{"compound": "Re substituting for Ru in amorphous Ru₇₀Ta₃₀", "system": "mean over sites", "method": "RPBE on r²SCAN geometries", "remark": "the same calculation in r2SCAN missed its lab check; a learned potential made the glass; sites were chosen for an easy hop of the host's atom", "activation energy of the vacancy hop relative to that of Ru itself (difference in barriers minus vacancy binding) [eV]": 0.07}